First-principles data

crystal	system	functional	remark	result
clean (0001) facet of Ru	reaction BuSH → SBu* + H* (by S-H scission; BuSH = butanethiol), 1.01 nm² periodic slab, gas held at 10 Pa	transition-state theory on r²SCAN+rVV10	this method missed its lab check on sticking probabilities	Arrhenius activation energy of the surface reaction starting from the adsorbed state at 250 °C 0.09 eV; log10 of the forward prefactor in s⁻¹ at 250 °C, with the adsorbed state as the initial state 12.3; decadic logarithm of the rate coefficient in s⁻¹ for reaction out of the adsorbed state at 250 °C 11.4; log10 of the reverse rate constant in s⁻¹ at 250 °C -3.1; log10 of the reaction probability at 250 °C 0.0
clean (110) facet of W	reaction MoCp2H2 → MoH(C5H5)2* + H* (MoCp2H2 = bis(cyclopentadienyl)dihydridomolybdenum) at a full inhibitor layer of (dimethylamino)trimethylsilane (bound by SiMe3(NMe2) → SiC5H14N* + ½ H2; 2.0 per nm²), 1.48 nm² periodic slab, gas held at 10 Pa	transition-state theory on optB88-vdW//r²SCAN+rVV10	not checked against measurements; from a constrained structure, not a true saddle; the inhibitors move aside, over an unknown barrier; the top may be a constrained point on the way into the layer; with estimated vibrations	Arrhenius activation energy of the surface reaction starting from the adsorbed state at 250 °C 1.05 eV; decadic logarithm of the rate coefficient in s⁻¹ for reaction out of the adsorbed state at 250 °C 1.9; log10 of the reverse rate constant in s⁻¹ at 250 °C 2.5; log10 of the reaction probability at 250 °C -8.6